- dried amorphous SiO2, with strained, exposed Si and 1.4 free OH per nm², tetrakis(dimethylamido)hafnium adsorbed on a full inhibitor layer of butanethiol (bound by BuSH → C4H9S* + H*; 0.7 per nm²), 1.45 nm² cell, gas at 10 Pa: transition-state theory on HSE06-D3(BJ)//r2SCAN+rVV10 (remark: not checked against measurements; one patch of a glass that a learned potential made; the slab has a lower form; with estimated vibrations) common logarithm of the fraction of sites occupied by the intact molecule at equilibrium at 250 °C, disregarding reactions -1.0